Computed values

## CaNiSi2 [Cmcm]
r²SCAN results
calculated Eg: 0.0 eV

## LaMg4NaP4 [P2/c]
HSE06 results
calculated Eg: 1.8 eV

## Cs2SiH6 [Fm-3m]
HSE06 results
calculated Eg: 3.4 eV

## H4NaTi [P4/mmm]
r²SCAN results
calculated Eg: 0.0 eV

## gamma-magnesium orthogermanate
HSE06 results
calculated Eg: 5.2 eV
measured: Mg2GeO4 (spinel, Fd-3m): optical gap 5.1 eV (film, spectroscopic ellipsometry)

## Li2O3Sr2 [I213]
HSE06 results
calculated Eg: 3.7 eV

## potassium nickel trichloride [Pnma]
r2SCAN+U+rVV10 results
calculated Eg: 2.8 eV

## Li4Mn2N2S [I4/mmm]
r2SCAN+rVV10 results
calculated Eg: 1.1 eV

## N5Y3Zn3 [R3m]
HSE06 results
calculated Eg: 1.6 eV

## Fe6NiRh [I4/mmm]
r²SCAN results
calculated Eg: 0.0 eV

## Ba2OSe [R-3m]
HSE06 results
calculated Eg: 2.6 eV

## BiHg3Br3 [P31m]
r2SCAN+D4 results
calculated Eg: 1.2 eV

## AgNa3S2 [Ibam]
HSE06 results
calculated Eg: 3.3 eV

## CsMgSb [P63/mmc]
HSE06 results
calculated Eg: 1.5 eV

## Cu3HfITe3 [R3m]
HSE06 results
calculated Eg: 1.9 eV

## TbTe4Tl [P4/nbm]
HSE06 results
remark: 4f levels left out
calculated Eg: 0.5 eV

## cadmium metagermanate [I-4]
r²SCAN results
calculated Eg: 2.6 eV

## chromium nitride [P42/mmc]
r²SCAN results
calculated Eg: 0.0 eV

## CuGe2Th6 [I4/mcm]
r²SCAN results
calculated Eg: 0.0 eV

## Ga2Ni3Sc3Si [P-62m]
r²SCAN results
calculated Eg: 0.0 eV

## As4BaKMn4 [P4/mmm]
r²SCAN results
calculated Eg: 0.0 eV

## CdKSb [P63/mmc]
r²SCAN results
calculated Eg: 0.5 eV

## Cs2Pb2Tl [C2/c]
PBE results
calculated Eg: 0.6 eV

## BPO4 [C2221]
evGW0 results
calculated Eg: 11.1 eV

## Cr3InO8Zn2 [C2]
HSE06 results
calculated Eg: 4.2 eV

## CsVN2 [Fd-3m]
PBE results
calculated Eg: 0.6 eV

## CoPt2Rh2 [P4/mmm]
r²SCAN results
calculated Eg: 0.0 eV

## Cu2Zn2Al4Te9 [C2]
r2SCAN+rVV10 results
calculated Eg: 1.9 eV

## GeNiSc2 [Amm2]
PBE results
calculated Eg: 0.0 eV

## lithium trifluoroberyllate [Pbca]
r2SCAN0 results
calculated Eg: 12.2 eV

## As3Ca2Mn2Sb [Imm2]
r2SCAN+rVV10 results
calculated Eg: 0.0 eV

## Cl4Ge2Sr [P-3m1]
HSEsol results
calculated Eg: 0.6 eV